Computed values

crystal; space group; system; theory; remark; result
ordered GeSe0.75S0.25; P-1, no. 2; point defect Re_Ge, at the 2i position of the ordered alloy, a site surrounded by 1 S and 2 Se atoms at 2.53 Å on average; r2SCAN+rVV10; -; "distance from the Re atom to its nearest neighbour, S (charge +1) 2.39 Å; displacement of the Re atom from the lattice site (charge +1) 0.88 Å; distance from the Re atom to its nearest neighbour, S (charge 0) 2.41 Å; displacement of the Re atom from the lattice site (charge 0) 0.94 Å; distance from the Re atom to its nearest neighbour, S (charge -1) 2.47 Å; displacement of the Re atom from the lattice site (charge -1) 0.92 Å"
amorphous SiO2 (1.4 free OH per nm²); -; reaction Si(OiPr)2* + iPrOH(g) → Si(OiPr)3* + H* (on O) at a top Si atom (originally bonded to 4 O), 1.45 nm^2 surface supercell; rev-vdW-DF2//r2SCAN+rVV10; "not checked against measurements; a state may be metastable; another Si also takes a fifth neighbour, which the equation doesn't show; one patch of a glass that a learned potential made; the site is in a strained three-membered ring; the surface is metastable, as it has a lower form"; reaction energy of the ligand's uptake -0.65 eV
reaction Si3H8* → SiH3SiH2* + SiH3* on Si-terminated PtSi(011) (axes b < a < c) precovered with 15.8 Si per nm²; -; cell cross-section 1.58 nm^2; harmonic transition-state theory on RPBE//rev-vdW-DF2; "the search may have missed a lower arrangement of the layer; the reactant is unbound in this method, so this means little"; "log10 of the forward rate constant in s⁻¹ (200 °C) 0.2; log10 of the forward rate constant in s⁻¹ (300 °C) 2.3; log10 of the forward rate constant in s⁻¹ (400 °C) 3.8"
AlOs; Pm-3m, no. 221; Sb diffusing by the vacancy mechanism, occupying the Al lattice site, associated with a missing Al atom; DFT (r2SCAN); in the lowest pair an atom of Os has filled the Al vacancy and left its own site empty; "Bader charge of Sb (in the lowest state) 0.55 e; magnetic moment of Sb (in the lowest state) 0 μB; relaxation volume (in the lowest state) 4.9 Å³; shortest Sb-Os distance (in the lowest state) 2.60 Å; shortest Sb-Al distance (in the lowest state) 2.96 Å"
ligand-exchange reaction SiH(CH3)2(N(CH3)2) + SiH4 → SiH2(CH3)(N(CH3)2) + SiH3CH3 in the gas phase; -; -; PBE0-D3(BJ)//ωB97X-D3(BJ); not checked against measurements; reaction enthalpy at 298 K 5.9 kJ/mol
Ag diffusion along the coincidence interface of Cu(111) with Al-terminated α-Al2O3(0001); -; matched at 13:4 surface cells, rotated by 13.9°, Al2O3 strained by -4.2% and -4.2%; DFT-PBEsol; "the same calculation in r2SCAN missed its lab check; an idealized interface; metastable, as the host can rebuild around the defect; the cell's two interfaces act on each other across the thin layer"; segregation energy from its most stable site in bulk Cu (negative if bound) -0.62 eV
atomic N adsorbed on β-Si3N4(0001) with 6.0 Si-H and 6.0 NH per nm²; -; coverage of 0.67 nm⁻²; r2SCAN+rVV10; "at best metastable, as a reacted form is lower in r2SCAN+rVV10; a bond of the surface opens"; "deformation energy of the surface 4.22 eV; interaction energy of the deformed adsorbate and surface -6.00 eV; nonlocal dispersion term of the adsorption energy -0.10 eV; zero-point energy change on adsorption 0.12 eV; highest harmonic wavenumber of the adsorbate 1422 cm-1"
P substituting Si at the Σ3 (111)[1-10] symmetric tilt GB in Fm3̄m fluorite NiSi2; -; 1 solute atom per 0.88 nm²; RPBE; not checked against measurements; segregation energy from a substitutional site in bulk NiSi2 (negative if bound) (most stable site) -0.74 eV
reaction Ru(acac)3* → Ru(CH3C(O)CHC(CH2)O)(acac)2* + H* on Ru(10-15) precovered with 5.9 Si per nm²; -; 1.69 nm² cell, acac: acetylacetonate; optB88-vdW//rev-vdW-DF2; "the same calculation in rev-vdW-DF2 missed its lab check on clean surfaces' barriers; it binds differently on the clean surface"; energy of the transition state less that on the clean surface, both relative to the gas 3.45 eV
wurtzite ZnO; P63mc; Te on O's site, charge +1, spin 1/2, about C1 symmetry, nucleus: O with 4 Zn at 1.95 to 2.01 Å, 3.18 Å from the atom with the most spin; hybrid DFT (HSE06); -; "isotropic ¹⁷O hyperfine coupling a -28.1 MHz; axial ¹⁷O hyperfine coupling b (A∥ = a + 2b) -14.2 MHz; quadrupole coupling eQVzz/h of ¹⁷O -1.33 MHz; field-gradient asymmetry η 0.22; net spin on the atom (in its Voronoi cell) 0.088 electrons; net s spin on the atom (in its PAW sphere) 0.004 electrons"
cyclo[C(CH2CH3)(SiCl2)CHCHCHCH] ring on Ni/Si-terminated NiSi(010) with lattice constants b < a < c; -; -; RPBE//rev-vdW-DF2; "the same calculation in rev-vdW-DF2 missed its lab check; may include a sideways shift of the top layer, which this method favours"; formation energy (against CH4(g), SiH4(g), HCl(g) and H2(g)) 5.83 eV
AlH(CH3)Cl* on Al/Cu-terminated θ-CuAl2(101); -; -; detailed balance with unit sticking on rev-vdW-DF2; this method missed its lab check on binding energies; "log10 of the desorption rate constant in s⁻¹ (200 °C) 2.7; log10 of the desorption rate constant in s⁻¹ (300 °C) 5.2; log10 of the desorption rate constant in s⁻¹ (400 °C) 6.9"
amorphous In-Ga-Zn oxide (In:Ga:Zn = 2:1:3); -; "O atom (bonded to 1 In, 1 Ga and 1 Zn; to 2 In, 1 Ga and 1 Zn without the defect; 2.83 Å from the defect) at an O vacancy (charge +2; the missing O was bonded to 1 Ga and 3 Zn; nearest metals Zn at 2.3 Å, Zn at 2.4 Å, Zn at 2.6 Å, Ga at 3.0 Å and Zn at 3.4 Å)"; HSE06 on r2SCAN geometries; "such values missed their lab check; a learned potential made the glass"; quadrupole coupling C_Q of ¹⁷O 5.44 MHz
reaction CpH* → cyclo[CCH2CHCHCH]* + H* on Hf/N-terminated HfN(100); -; -; r2SCAN+rVV10//rev-vdW-DF2; not checked against measurements; reaction energy (each species adsorbed separately) 0.51 eV
gas-phase dissociation HfCl3(hmds)⁺ → HfCl3⁺ + hmds; -; hmds: bis(trimethylsilyl)amido; ωB97M-V//ωB97X-D3(BJ); not checked against measurements; dissociation energy at 0 K 4.07 eV
amorphous In-Ga-Zn oxide (In:Ga:Zn = 3:1:1); -; "O atom (bonded to 2 In and 1 Zn; 2.31 Å from the defect) at an O vacancy holding one H (charge +1; as H on metal; the missing O was bonded to 2 In and 2 Zn; nearest metals Zn at 1.5 Å, In at 2.2 Å, In at 2.3 Å, Zn at 2.3 Å and Zn at 3.4 Å)"; DFT (r2SCAN); "not checked against measurements; a learned potential made the glass; without the cell's charged background, about 0.2 eV higher per unit of positive charge; with the core hole its sign may differ"; "initial-state O 1s binding-energy shift (relative to its element's mean in the defect-free film) 0.19 eV; initial-state O 1s binding-energy shift (relative to the same atom without the defect) 0.27 eV"